DFT results

crystal; symmetry; case; functional; result
cubic ordered Sc₀.₂₅Al₀.₇₅N; P4̄3m, cubic; -; PBEsol; theoretical energy band gap 3.18 eV
tetragonal BaO₂; -; calcium-on-barium substitution, site fraction 1/8; PBE0; "theoretical maximum bandgap in the neighbourhood of the Fermi energy 5.041 eV; theoretical electronic gap between occupied and empty levels 5.041 eV"